- Au2Zn3 (Fdd2): HSE06 (remark: doubtful: it includes the strain energy of another functional's geometry) enthalpy of formation -0.20 eV atom⁻¹
- intermetallic Zr2Sn2FeNi (P4212): PET-OMat-S (machine-learned potential) enthalpy of formation -0.41 eV atom⁻¹
- Pb4SnSeTe4 (R-3m): r2SCAN+rVV10 enthalpy of formation -0.48 eV atom⁻¹
- intermetallic MnFeCo5 (P2/m): SOGGA (remark: doubtful: it includes the strain energy of another functional's geometry) enthalpy of formation 0.03 eV atom⁻¹
- GaAl2B2P5 (Imm2): LAK (remark: doubtful: it includes the strain energy of another functional's geometry) enthalpy of formation -0.42 eV atom⁻¹
- intermetallic Hf4Ag3PdCu4 (I4mm): HSE06 enthalpy of formation -0.16 eV atom⁻¹
- BiRhBr6 (bismuth rhodium bromide) (C2): rVV10 enthalpy of formation -0.84 eV atom⁻¹
- MgZnIn4O8 (magnesium zinc indium oxide) (R3m): MACE-MPA-0 (machine-learned potential) enthalpy of formation -1.85 eV atom⁻¹
- La6As3Bi2Sb (C2/m): SevenNet-l3i5 (machine-learned potential) enthalpy of formation -1.30 eV atom⁻¹
- HgO (P3221): r2SCAN (remark: doubtful: it includes the strain energy of another functional's geometry) enthalpy of formation -0.40 eV atom⁻¹; vs experiment: formation enthalpy -21.4 kcal/mol (hexagonal, 298 K)
- intermetallic La2NiAgZn (P21/m): HSE06 enthalpy of formation -0.34 eV atom⁻¹
- intermetallic Mn2FeSn (Cmcm): PET-OMat-S (machine-learned potential) enthalpy of formation 0.07 eV atom⁻¹
- InAl4Sb5 (indium aluminum antimonide) (Imm2): PBEsol enthalpy of formation -0.10 eV atom⁻¹
- Cd2Zn2S3Te (R3m): r2SCAN enthalpy of formation -0.74 eV atom⁻¹
- intermetallic Cu4Rh2TiAl5 (I4/mmm): r2SCAN enthalpy of formation -0.56 eV atom⁻¹
- SrNiAs2 (strontium nickel arsenide) (Cmcm): PBEsol enthalpy of formation -0.77 eV atom⁻¹
- LaPtGe2 (lanthanum platinum germanide) (Cmcm): HSE06 enthalpy of formation -1.07 eV atom⁻¹
- intermetallic Pt8Ni (I4/mmm): HSE06 (remark: doubtful: it includes the strain energy of another functional's geometry) enthalpy of formation -0.11 eV atom⁻¹
- Cs2InCl5 (cesium indium chloride) (I4mm): WC (remark: doubtful: it includes the strain energy of another functional's geometry) enthalpy of formation -1.65 eV atom⁻¹
- Hf4Ni2AsP (P-1): optB88-vdW (remark: doubtful: it includes the strain energy of another functional's geometry) enthalpy of formation -0.86 eV atom⁻¹
- YTaN2 (yttrium tantalum nitride) (R-3m): N12 (remark: doubtful: it includes the strain energy of another functional's geometry) enthalpy of formation -1.27 eV atom⁻¹
- AgBSe2 (P-1), two-dimensional (2D) nanosheet, 1 layer: PBEsol+D3(BJ) (remark: doubtful: it includes the strain energy of another functional's geometry) enthalpy of formation 0.21 eV atom⁻¹
- Mg2InN (magnesium indium nitride) (P63/mmc): OFR2 (remark: doubtful: it includes the strain energy of another functional's geometry) enthalpy of formation -0.54 eV atom⁻¹
- YZnPS (R-3m), two-dimensional (2D) nanosheet, 1 layer: r2SCAN+D3(BJ) enthalpy of formation -1.38 eV atom⁻¹